First-principles data

compound	symmetry	system	theory	remark	result
tetragonal YScGe	I4/mmm	-	LDA	-	density of states within about 0.2 eV of the Fermi level 1.276 states/eV per atom
hexagonal ZrSiC2	P63mc	-1% biaxial strain in the (0001) plane	PBEsol	-	lattice constant a 3.252 Å; lattice constant c 11.29 Å; density 4.603 g/cm³; mean distance to the nearest neighbour 1.965 Å; shortest distance from C to its first shell of neighbours 1.899 Å; longest distance from C to its first shell of neighbours 2.104 Å
trigonal TiV2MoN4	P-3m1	P-3m1 order with 18% unlike pairs	SevenNet-l3i5 (machine-learned potential)	-	energy relative to the P3m1 order with 9% unlike pairs -0.174 meV/atom
orthorhombic W2MoO9	Cmmm	+1.2% biaxial strain in the (001) plane	PET-OMat-S (machine-learned potential)	-	volume 15.9 Å³/atom
hexagonal VHI	P63/mmc	at 2 GPa	AM05	-	calculated band gap 0.00 eV
orthorhombic PtPdGeSi	Pmn21	-	PBEsol	-	density of states within about 0.4 eV of the Fermi level 0.261 states/eV per atom; energy relative to the Pm order -3.297 meV/atom
2H-Si0.5Ge0.5	-	+2% uniaxial strain along [1-100], other dimensions held	PBE	-	mean distance to the nearest neighbour 2.433 Å; shortest distance from Si to its first shell of neighbours 2.433 Å; longest distance from Si to its first shell of neighbours 2.448 Å
tetragonal YLaCo2Si2	P4mm	-	PBEsol	-	density of states within about 0.2 eV of the Fermi level 0.785 states/eV per atom
tetragonal CuZn7C2	P4/mmm	-	LDA	doubtful	density of states at the Fermi level 0.334 states/eV per atom
orthorhombic CsLi2Cl3	Cmcm	-	rev-vdW-DF2	-	mean electron mass 0.43 m_e
tetragonal MnFe3	P4/mmm	+3% biaxial strain in the (100) plane	PBEsol	-	net moment 1.82 μB/atom
tetragonal TiAlRu2	P4/mmm	-	PBEsol	-	resistivity times mean free path, ρλ (in the basal plane) 10.31 10⁻¹⁶ Ω m²; resistivity times mean free path, ρλ (along c) 8.810 10⁻¹⁶ Ω m²